DFT results

Calculations on TiNi2Al5 (I4/mmm) with DFT-HSE06 yield a density of states within about 0.2 eV of the Fermi level of 0.177 states/eV per atom.

Calculations on BaNiCu2 (R3m) (biaxial ε∥ = -1%, (0001) plane) with DFT-PBEsol yield a density of states within about 0.2 eV of the Fermi level of 0.565 states/eV per atom, a mean Fermi velocity of 4.772 10⁵ m/s, an energy relative to the unstrained cell of 2.528 meV/atom and a mean in-plane stress, positive in tension of -1.973 GPa.

With LAK, we obtain for Ba2FeNbO6 (P4/mmm) (initial symmetry P4/mmm) (remark: doubtful: it includes the strain energy of another functional's geometry) an energy of formation of -2.90 eV/atom.

With rVV10, we obtain for NaLiV2S4 (P-3m1) (same cell size and shape as NaLiTa2S4) a shear modulus (Hill average) of 41.39 GPa, a Young's modulus (Hill average) of 99.07 GPa, an elastic constant C11 of 130.8 GPa, an elastic constant C12 of 31.61 GPa and an elastic constant C13 of 15.23 GPa.

Calculations on VMoSiC3 (P3m1) with PET-MAD-S 1.6 (machine-learned potential) yield an elastic constant C44 of 62.99 GPa, a Poisson's ratio (Hill average) of 0.318, a longitudinal speed of sound in a polycrystal of 8.054 km/s, a transverse speed of sound in a polycrystal of 4.159 km/s and an elastic Debye temperature of 613.8 K.

Calculations on Ba2SrCl6 (P-62m) with DFT-r2SCAN yield a density of 3.807 g/cm³, a mean distance to the nearest neighbour of 3.107 Å, a lattice constant a of 8.036 Å, a lattice constant c of 4.485 Å and a mean distance from the Cl site to its first shell of neighbours of 3.430 Å.

Calculations on KSnAs (P63mc) (biaxial ε∥ = +1%, (10-10) plane) with DFT-r2SCAN yield a mean electron mass of 0.11 m_e.

With DFT-r2SCAN, we obtain for NaBaCdBi (F-43m) (remark: doubtful: two programs disagree under PBEsol) a volume of 34.0 Å³/atom.

With DFT-r2SCAN, we obtain for CrVO4-type GaPO4 (Cmcm) a shear modulus (Hill average) of 83.70 GPa, a Young's modulus (Hill average) of 205.2 GPa, a Poisson's ratio (Hill average) of 0.226, a longitudinal speed of sound in a polycrystal of 7.309 km/s and a transverse speed of sound in a polycrystal of 4.349 km/s.

With DFT-HSE06, we obtain for Pb2Sb2S3Po2 (P-3m1) a calculated smallest direct gap of 0.329 eV and a hole mass (harmonic mean over directions) of 0.101 m_e.

With DFT-PBEsol, we obtain for FeCo3Pt (P21/m) (+1.5% (001) biaxial strain, out-of-plane dimension fixed) a calculated band gap of 0.00 eV.

With DFT-r2SCAN, we obtain for CaAu4P2 (Cmmm) a calculated band gap of 0.00 eV.